Calculations on Co3MnS4 (space group P-43m) with r2SCAN yield a site moments (Co) of 2.17 μB, a site moments (Mn) of -3.20 μB and a site moments (S) of 0.10 μB. With r2SCAN, we obtain for MnSc3S6 (space group R3) a site moments (Mn) of 3.81 μB. Calculations on Y7Pd2Se2 (space group Imm2) with r2SCAN yield a site moments (Pd) of 0.04 μB. Calculations on FePd4Cu5 (space group P4/mmm) with r2SCAN yield a site moments (Fe) of 3.17 μB. With r2SCAN, we obtain for CeAlGeO (space group P4/nmm) a site moments (Ce) of 0.87 μB. With r2SCAN+U, we obtain for NaCa2PuBr8 (space group P2/m) a site moments (Pu) of 4.80 μB. Calculations on K4PaNp3O12 (space group R-3) with r2SCAN+U yield a site moments (Np) of 1.76 μB. With r2SCAN+U+rVV10, we obtain for Mn(HF2)F3 (space group C2/c) a site moments (Mn) of 2.39 μB.